[harmonic transition-state theory on rev-vdW-DF2] loss of one H atom from adsorbed COOH to the surface, forming CO2* and H*, on Si-terminated MoSi2(112) in the tetragonal phase (remark: this method missed its lab check on barriers): log10 of the forward rate constant in s⁻¹ (200 °C) = 12.5, log10 of the forward rate constant in s⁻¹ (300 °C) = 12.6, log10 of the forward rate constant in s⁻¹ (400 °C) = 12.7, log10 of the backward rate constant in s⁻¹ (300 °C, per site at unit coverages) = 4.6
[harmonic transition-state theory on optB88-vdW//rev-vdW-DF2] reaction Al(C2H5)2(hfac)* → Al(C2H5)(hfac)* + C2H5* on Al-terminated θ-CuAl2(001), hfac: hexafluoroacetylacetonate (remark: the same calculation in rev-vdW-DF2 missed its lab check on barriers; the barrier may be too low, as DFT didn't follow the whole path): log10 of the forward rate constant in s⁻¹ (200 °C) = 7.4, log10 of the forward rate constant in s⁻¹ (300 °C) = 8.3, log10 of the forward rate constant in s⁻¹ (400 °C) = 9.0, log10 of the backward rate constant in s⁻¹ (300 °C, per site at unit coverages) = 4.6, log10 of the reaction probability per collision from the gas (300 °C) = 0.0
[harmonic transition-state theory on rev-vdW-DF2] the reaction Mo((CH3)3CN)2(HN(CH3)2)(NH)* → Mo((CH3)3CN)2(NH)* + HN(CH3)2* on Mo/N-terminated β-Mo2N(001) (remark: this method missed its lab check on barriers): log10 of the forward rate constant in s⁻¹ (200 °C) = 10.1, log10 of the forward rate constant in s⁻¹ (300 °C) = 10.6, log10 of the forward rate constant in s⁻¹ (400 °C) = 11.0, log10 of the backward rate constant in s⁻¹ (300 °C, per site at unit coverages) = 2.3
[harmonic transition-state theory on r²SCAN+rVV10//rev-vdW-DF2] CH2OH* → HCHO* + H* on the Si-terminated NbSi2(10-12) surface (remark: the same calculation in rev-vdW-DF2 missed its lab check on barriers): log10 of the forward rate constant in s⁻¹ (200 °C) = 5.1, log10 of the forward rate constant in s⁻¹ (300 °C) = 6.5, log10 of the forward rate constant in s⁻¹ (400 °C) = 7.4
[harmonic transition-state theory on RPBE//rev-vdW-DF2] the reaction MoH(Cp)* → Mo(Cp)* + H* on Mo(111): log10 of the forward rate constant in s⁻¹ (200 °C) = 11.9, log10 of the forward rate constant in s⁻¹ (300 °C) = 12.2, log10 of the forward rate constant in s⁻¹ (400 °C) = 12.3, log10 of the backward rate constant in s⁻¹ (300 °C, per site at unit coverages) = 10.0
[harmonic transition-state theory on RPBE//rev-vdW-DF2] the reaction OH* → H* + O* on Al-terminated Al3Ta(110): log10 of the forward rate constant in s⁻¹ (200 °C) = 3.7, log10 of the forward rate constant in s⁻¹ (300 °C) = 5.3, log10 of the forward rate constant in s⁻¹ (400 °C) = 6.4
[harmonic transition-state theory on rev-vdW-DF2] the reaction NH* + O* → OH* + N* on Si-terminated C54-TiSi2(111) (remark: this method missed its lab check on barriers): log10 of the forward rate constant in s⁻¹ (200 °C, per site at unit coverages) = 8.6, log10 of the forward rate constant in s⁻¹ (300 °C, per site at unit coverages) = 9.3, log10 of the forward rate constant in s⁻¹ (400 °C, per site at unit coverages) = 9.9, log10 of the backward rate constant in s⁻¹ (300 °C, per site at unit coverages) = 12.0
[harmonic transition-state theory on rev-vdW-DF2] surface reaction BF3_ads → BF2_ads + F_ads on single-crystal Ru(0001) (remark: this method missed its lab check on barriers): log10 of the forward rate constant in s⁻¹ (200 °C) = 4.6, log10 of the forward rate constant in s⁻¹ (300 °C) = 5.8, log10 of the forward rate constant in s⁻¹ (400 °C) = 6.6, log10 of the backward rate constant in s⁻¹ (300 °C, per site at unit coverages) = 10.7, log10 of the reaction probability per collision from the gas (300 °C) = -7.2
[harmonic transition-state theory on RPBE//rev-vdW-DF2] reaction Rh(acac)3* → Rh(CH3C(O)CHC(CH2)O)(acac)2* + H* on Rh(111) precovered with 2.5 CH3 per nm², 1.57 nm² cell, acac: acetylacetonate (remark: the search may have missed a lower arrangement of the layer; may be too fast, as any rise to the separated fragments isn't counted; the reactant is unbound in this method, so this means little): log10 of the forward rate constant in s⁻¹ (200 °C) = 12.9, log10 of the forward rate constant in s⁻¹ (300 °C) = 13.1, log10 of the forward rate constant in s⁻¹ (400 °C) = 13.1
[harmonic transition-state theory on RPBE//rev-vdW-DF2] the reaction CCCCC* → CCCC* + C* on Si-terminated PtSi(011) (axes b < a < c) (remark: a much lower path may exist): log10 of the forward rate constant in s⁻¹ (200 °C) = -11.7, log10 of the forward rate constant in s⁻¹ (300 °C) = -7.4, log10 of the forward rate constant in s⁻¹ (400 °C) = -4.3, log10 of the backward rate constant in s⁻¹ (300 °C, per site at unit coverages) = 1.4
[harmonic transition-state theory on r²SCAN+rVV10//rev-vdW-DF2] the reaction AlHF* → AlH* + F* on Al-terminated Al3Ti(110) (remark: the same calculation in rev-vdW-DF2 missed its lab check on barriers): log10 of the forward rate constant in s⁻¹ (200 °C) = 6.7, log10 of the forward rate constant in s⁻¹ (300 °C) = 7.8, log10 of the forward rate constant in s⁻¹ (400 °C) = 8.6, log10 of the backward rate constant in s⁻¹ (300 °C, per site at unit coverages) = 11.2
[harmonic transition-state theory on r²SCAN+rVV10//rev-vdW-DF2] the reaction SiCl2OCH(CH2N(CH3)2)(CH3)* → SiClOCH(CH2N(CH3)2)(CH3)* + Cl* on Ni/Si-terminated NiSi(111) (remark: the same calculation in rev-vdW-DF2 missed its lab check on barriers): log10 of the forward rate constant in s⁻¹ (200 °C) = 11.1, log10 of the forward rate constant in s⁻¹ (300 °C) = 11.4, log10 of the forward rate constant in s⁻¹ (400 °C) = 11.6, log10 of the backward rate constant in s⁻¹ (300 °C, per site at unit coverages) = 5.1
[harmonic transition-state theory on RPBE//rev-vdW-DF2] the reaction CCHCHCCHC* → CHCCHCHC* + C* on Ir(111): log10 of the forward rate constant in s⁻¹ (200 °C) = -0.5, log10 of the forward rate constant in s⁻¹ (300 °C) = 1.9, log10 of the forward rate constant in s⁻¹ (400 °C) = 3.6, log10 of the backward rate constant in s⁻¹ (300 °C, per site at unit coverages) = 3.3
[harmonic transition-state theory on r²SCAN+rVV10//rev-vdW-DF2] NO* dissociation to N* and O* on the Al/Rh-terminated RhAl(110) surface (remark: the same calculation in rev-vdW-DF2 missed its lab check on barriers): log10 of the forward rate constant in s⁻¹ (200 °C) = 8.6, log10 of the forward rate constant in s⁻¹ (300 °C) = 9.2, log10 of the forward rate constant in s⁻¹ (400 °C) = 9.7, log10 of the backward rate constant in s⁻¹ (300 °C, per site at unit coverages) = -12.0
[harmonic transition-state theory on RPBE//rev-vdW-DF2] C2H6_ad → 2 CH3_ad on Al/Co-terminated CoAl(110) (remark: only an estimate, as no saddle converged; the reactant is unbound in this method, so this means little): log10 of the forward rate constant in s⁻¹ (200 °C) = -17.3, log10 of the forward rate constant in s⁻¹ (300 °C) = -12.4, log10 of the forward rate constant in s⁻¹ (400 °C) = -8.8
[harmonic transition-state theory on RPBE//rev-vdW-DF2] reaction Al(N(CH3)2)2* → Al(N(CH3)2)* + N(CH3)2* on Al-terminated RuAl(100): log10 of the forward rate constant in s⁻¹ (200 °C) = 3.2, log10 of the forward rate constant in s⁻¹ (300 °C) = 5.0, log10 of the forward rate constant in s⁻¹ (400 °C) = 6.2, log10 of the backward rate constant in s⁻¹ (300 °C, per site at unit coverages) = 7.8